Within B2GP-PLYP-D3(BJ)//ωB97X-D3(BJ), gaseous P(tBu) (name: (tert-butyl)phosphorus) (remark: not checked against measurements) is found to have a vertical ionization energy of 8.64 eV, an adiabatic ionization energy (the cation is rearranged) of 7.17 eV, a vertical electron affinity of 0.65 eV, an adiabatic electron affinity of 0.76 eV and an anion vertical detachment energy of 0.76 eV.
Within B2GP-PLYP-D3(BJ)//ωB97X-D3(BJ), gaseous HfCl2(OH) (name: dichloro(hydroxo)hafnium) (remark: not checked against measurements) is found to have a vertical ionization energy of 7.58 eV, an adiabatic ionization energy of 7.34 eV, a vertical electron affinity of 0.96 eV, an adiabatic electron affinity of 1.06 eV and an anion vertical detachment energy of 1.36 eV.
Within B2GP-PLYP-D3(BJ)//ωB97X-D3(BJ), gaseous BEt2 (name: diethylboron) (remark: not checked against measurements) is found to have a vertical ionization energy of 7.08 eV, a vertical electron affinity of 0.02 eV, an adiabatic electron affinity of 0.18 eV and an anion vertical detachment energy of 0.38 eV.
Within ωB97M-V//ωB97X-D3(BJ), gaseous SbF3 (name: antimony trifluoride) (remark: not checked against measurements) is found to have a vertical ionization energy of 12.33 eV, an adiabatic ionization energy of 12.00 eV, an adiabatic electron affinity of 1.02 eV and an anion vertical detachment energy of 2.89 eV.
gaseous PtI4 (name: platinum tetraiodide) was studied in r²SCAN-D4//ωB97X-D3(BJ) (remark: not checked against measurements; includes a large, rough spin-orbit shift; an electronic state is unsure), where its vertical ionization energy equals 8.19 eV.
gaseous MoCp2 (name: bis(cyclopentadienyl)molybdenum) was studied in PBE0-D3(BJ)//ωB97X-D3(BJ), where its vertical ionization energy equals 5.87 eV and its adiabatic ionization energy equals 5.81 eV.
Within CCSD(T)//ωB97X-D3(BJ), gaseous SbF5 (name: antimony pentafluoride) (remark: not checked against measurements) is found to have a vertical ionization energy of 15.72 eV, an adiabatic ionization energy of 13.93 eV, a vertical electron affinity of 1.33 eV, an adiabatic electron affinity of 2.95 eV and an anion vertical detachment energy of 4.48 eV.
gaseous Hdmap (name: 1-dimethylamino-2-propanol) was studied in ωB97M-V//ωB97X-D3(BJ), where its vertical ionization energy equals 8.76 eV and its adiabatic ionization energy equals 7.53 eV.
gaseous YF2 (name: yttrium difluoride) was studied in r²SCAN-D4//ωB97X-D3(BJ) (remark: not checked against measurements), where its vertical ionization energy equals 6.52 eV, its vertical electron affinity equals 0.96 eV, its adiabatic electron affinity equals 0.98 eV and its anion vertical detachment energy equals 1.03 eV.
gaseous (SiMeCl2)2 (name: 1,1,2,2-tetrachloro-1,2-dimethyldisilane) was studied in PBE0-D3(BJ)//ωB97X-D3(BJ), where its vertical ionization energy equals 9.54 eV and its adiabatic ionization energy equals 8.89 eV.
Within CCSD(T)//ωB97X-D3(BJ), gaseous RhI2 (name: rhodium diiodide) (remark: not checked against measurements; a ground state's spin is unsure) is found to have a vertical ionization energy of 8.99 eV, an adiabatic ionization energy (the cation is rearranged) of 8.76 eV and an adiabatic electron affinity of 3.57 eV.
Within CCSD(T)//ωB97X-D3(BJ), gaseous GeMeF (name: fluoro(methyl)germanium) (remark: not checked against measurements) is found to have a vertical ionization energy of 9.41 eV, an adiabatic ionization energy of 9.11 eV, a vertical electron affinity of 0.52 eV, an adiabatic electron affinity of 0.62 eV and an anion vertical detachment energy of 0.76 eV.
Within CCSD(T)//ωB97X-D3(BJ), gaseous Ga(SH)3 (name: tris(sulfanyl)gallium) (remark: not checked against measurements) is found to have a vertical ionization energy of 9.96 eV, an adiabatic ionization energy of 9.53 eV, an adiabatic electron affinity of 1.03 eV and an anion vertical detachment energy of 2.16 eV.
Within B2GP-PLYP-D3(BJ)//ωB97X-D3(BJ), gaseous ReO2Br (name: bromodioxorhenium) (remark: not checked against measurements; spin-contaminated) is found to have a vertical ionization energy of 10.10 eV.
gaseous AuCl2 (name: gold dichloride) was studied in ωB97M-V//ωB97X-D3(BJ) (remark: not checked against measurements), where its vertical ionization energy equals 10.84 eV, its vertical electron affinity equals 4.42 eV, its adiabatic electron affinity equals 4.55 eV and its anion vertical detachment energy equals 4.73 eV.
Within B2GP-PLYP-D3(BJ)//ωB97X-D3(BJ), gaseous SiH(NHtBu)2 (name: bis(tert-butylamido)hydridosilicon) (remark: not checked against measurements) is found to have a vertical ionization energy of 6.53 eV, an adiabatic ionization energy of 5.11 eV, a vertical electron affinity of 0.13 eV, an adiabatic electron affinity of 0.91 eV and an anion vertical detachment energy of 1.56 eV.
gaseous Rh(EtCp)(cod) (name: (1,5-cyclooctadiene)(ethylcyclopentadienyl)rhodium) was studied in B2GP-PLYP-D3(BJ)//ωB97X-D3(BJ) (remark: not checked against measurements), where its vertical ionization energy equals 6.87 eV and its adiabatic ionization energy equals 6.59 eV.
Within CCSD(T)//ωB97X-D3(BJ), gaseous Ga(CF3) (name: (trifluoromethyl)gallium) is found to have a vertical ionization energy of 9.30 eV.
gaseous TaH (name: tantalum monohydride) was studied in ωB97M-V//ωB97X-D3(BJ) (remark: not checked against measurements; includes a large, rough spin-orbit shift; a ground state's spin is unsure), where its vertical ionization energy equals 7.33 eV and its adiabatic ionization energy equals 7.33 eV.
gaseous SbH2(OEt) (name: ethoxodihydridoantimony) was studied in r²SCAN-D4//ωB97X-D3(BJ) (remark: not checked against measurements), where its vertical ionization energy equals 9.45 eV, its adiabatic ionization energy equals 8.69 eV, its adiabatic electron affinity equals 0.22 eV and its anion vertical detachment energy equals 1.56 eV.
Within r²SCAN-D4//ωB97X-D3(BJ), gaseous PMe2(NHtBu) (name: (tert-butylamino)dimethylphosphine) (remark: not checked against measurements) is found to have a vertical ionization energy of 8.08 eV and an adiabatic ionization energy of 6.93 eV.
Within B2GP-PLYP-D3(BJ)//ωB97X-D3(BJ), gaseous Pd(PMe3) (name: (trimethylphosphine)palladium) (remark: not checked against measurements) is found to have a vertical ionization energy of 7.03 eV and an adiabatic ionization energy of 6.85 eV.
gaseous Pd(O2CH) (name: (formato)palladium) was studied in ωB97M-V//ωB97X-D3(BJ) (remark: not checked against measurements), where its vertical ionization energy equals 9.54 eV, its adiabatic ionization energy equals 9.14 eV, its adiabatic electron affinity (the anion is rearranged) equals 1.49 eV and its anion vertical detachment energy (the anion is rearranged) equals 1.99 eV.
gaseous InMe(nBu) (name: butyl(methyl)indium) was studied in B2GP-PLYP-D3(BJ)//ωB97X-D3(BJ) (remark: not checked against measurements), where its vertical ionization energy equals 6.50 eV, its adiabatic ionization energy equals 5.50 eV, its vertical electron affinity equals 0.78 eV, its adiabatic electron affinity equals 1.27 eV and its anion vertical detachment energy equals 1.47 eV.